1. OH-terminated a-SiO2 (4.1 groups/nm²) following O–H* + Mo[NC(CH3)3]2[N(CH3)2]2(g) → O–Mo[NC(CH3)3]2[N(CH3)2]* + HN(CH3)2(g), reaction Mo(NtBu)2(NMe2)* + H2 → MoH(NtBu)2* + HNMe2, 10 Pa gas pressure, 1.45 nm² cell: transition-state theory on r2SCAN+rVV10 (remark: not checked against measurements; one patch of a glass that a learned potential made; the slab has a lower form) log10 k in s⁻¹ for the product desorption step at 250 °C 8.7, log10 of the reactive sticking coefficient at 250 °C -14.2